DFT results

vapor-phase oxidative addition (OA) step Co(CH₂CHCH₂)(CO)₂ + H₂ → CoH₂(CH₂CHCH₂)(CO)₂ | PBE0-D3(BJ)//ωB97X-D3(BJ) (remark: the same calculation in ωB97M-V missed its lab check on activation energies) | 298 K enthalpy of the transition structure for elementary step 1 of 2 on the singlet PES relative to infinitely separated reactants: 0.5 kJ mol⁻¹
vapor-phase oxidative addition (OA) step RhCl(CO) + SiH₂Cl₂ → Rh(SiH₂Cl)Cl₂(CO) | r²SCAN-D4//ωB97X-D3(BJ) (remark: the same calculation in ωB97M-V missed its lab check on activation energies; a lower saddle may exist) | 298 K enthalpy of the transition structure for elementary step 1 of 2 on the singlet PES relative to infinitely separated reactants: -37.1 kJ mol⁻¹
gas-phase oxygen transfer CoCp(CO) + N2O → CoOCp(CO) + N2 | ωB97M-V//ωB97X-D3(BJ) (remark: this method missed its lab check on activation energies; part of the path wasn't followed, so the barrier may be higher) | enthalpy of the activated complex at 298 K relative to the separated-reactant asymptote (triplet route, elementary step 1 of 2): 81.4 kJ mol⁻¹
gas-phase protolysis Pt(MeCp)(CH3)3 + HI → Pt(MeCp)(CH3)2I + CH4 | PBE0-D3(BJ)//ωB97X-D3(BJ) (remark: the same calculation in ωB97M-V missed its lab check on activation energies) | 298 K enthalpy of the transition structure for elementary step 2 of 2 on the singlet PES relative to infinitely separated reactants: 63.4 kJ mol⁻¹
homogeneous gas reaction in which Rh(CH₂CHCH₂)(CO)₂ and AlH₃ swap ligands to yield RhH(CO)₂ and AlH₂(CH₂CHCH₂) | PBE0-D3(BJ)//ωB97X-D3(BJ) (remark: not checked against measurements) | 298 K enthalpy of the transition structure for elementary step 1 of 2 on the singlet PES relative to infinitely separated reactants: -72.4 kJ mol⁻¹
the gas-phase silylation MoO2Cl2 + Si2H6 → MoO2(SiH3)Cl + SiH3Cl | CCSD(T)//ωB97X-D3(BJ) (remark: not checked against measurements; DFT didn't confirm the whole path; part of the path wasn't followed, so the barrier may be higher; its basis overbinds saddles with such heavy atoms, so the barrier is probably too low) | enthalpy barrier at 298 K for the singlet channel relative to the free reactants: 130.6 kJ mol⁻¹
gas-phase ligand exchange Rh(CH2CHCHCH2)Cp + AlH3 → RhH(CH2CHCHCH2) + AlH2Cp | PBE0-D3(BJ)//ωB97X-D3(BJ) (remark: not checked against measurements; one step's saddle wasn't found in DFT) | 298 K enthalpy of the transition structure for elementary step 1 of 2 on the singlet PES relative to infinitely separated reactants: 8.1 kJ mol⁻¹
vapor-phase oxidative addition (OA) step RhCl₃ + H₂ → RhH₂Cl₃ | CCSD(T)//ωB97X-D3(BJ) (remark: the same calculation in ωB97M-V missed its lab check on activation energies; a ground state's spin is unsure; one step's saddle wasn't found in DFT; a far lower saddle may exist; its basis overbinds saddles with such heavy atoms, so the barrier is probably too low) | 298 K enthalpy of the transition structure for elementary step 2 of 2 on the singlet PES relative to infinitely separated reactants: -2.2 kJ mol⁻¹
gas-phase silylation reaction PtCl₂(CO)₂ + Si₂H₆ → Pt(SiH₃)Cl(CO)₂ + SiH₃Cl | r²SCAN-D4//ωB97X-D3(BJ) (remark: not checked against measurements; a far lower saddle may exist) | 298 K enthalpy of the transition structure for elementary step 1 of 2 on the singlet PES relative to infinitely separated reactants: 109.2 kJ mol⁻¹
the gas-phase insertion MoOCl3 + SiCl2 → MoO(SiCl3)Cl2 | ωB97M-V//ωB97X-D3(BJ) (remark: this method missed its lab check on activation energies) | transition-state enthalpy at 298 K (relative to the separated reactants, doublet path, step 2 of 2): -123.7 kJ/mol
homogeneous gas reaction in which NbCl₅ and AlH(CH₃)₂ swap ligands to yield NbHCl₄ and Al(CH₃)₂Cl | CCSD(T)//ωB97X-D3(BJ) (remark: not checked against measurements; its basis overbinds saddles with such heavy atoms, so the barrier is probably too low) | 298 K enthalpy of the transition structure for elementary step 2 of 2 on the singlet PES relative to infinitely separated reactants: -114.8 kJ mol⁻¹
gas-phase protolysis CoCp2 + HI → CoCpI + CpH | r²SCAN-D4//ωB97X-D3(BJ) (remark: the same calculation in ωB97M-V missed its lab check on activation energies) | transition-state enthalpy at 298 K (relative to the separated reactants, doublet path, step 1 of 2): 19.1 kJ/mol
gas-phase ligand exchange Pt(CH3)2(cod) + Si2H6 → PtH(CH3)(cod) + CH3SiH2SiH3, cod: 1,5-cyclooctadiene | PW6B95-D3(BJ)//ωB97X-D3(BJ) (remark: not checked against measurements; part of the path wasn't followed, so the barrier may be higher) | 298 K enthalpy of the transition structure for elementary step 1 of 2 on the singlet PES relative to infinitely separated reactants: 51.8 kJ mol⁻¹
gas-phase protolysis Pt(CH3)3Cp + HCl → Pt(CH3)2CpCl + CH4 | PBE0-D3(BJ)//ωB97X-D3(BJ) (remark: the same calculation in ωB97M-V missed its lab check on activation energies) | 298 K enthalpy of the transition structure for elementary step 1 of 2 on the singlet PES relative to infinitely separated reactants: 107.7 kJ mol⁻¹
oxygen atom transfer between MoO₃ and CO to give MoO₂ and CO₂ in the gas phase | CCSD(T)//ωB97X-D3(BJ) (remark: the same calculation in ωB97M-V missed its lab check on activation energies; the saddle lies below the separated products; part of the path wasn't followed, so the barrier may be higher; its basis overbinds saddles with such heavy atoms, so the barrier is probably too low) | enthalpy barrier at 298 K for the singlet channel relative to the free reactants: -40.6 kJ mol⁻¹
the gas-phase protolysis MoO2Br2 + N2H4 → MoO2(NH2NH)Br + HBr | PBE0-D3(BJ)//ωB97X-D3(BJ) (remark: the same calculation in ωB97M-V missed its lab check on activation energies) | 298 K enthalpy of the transition structure for elementary step 1 of 2 on the singlet PES relative to infinitely separated reactants: -4.3 kJ mol⁻¹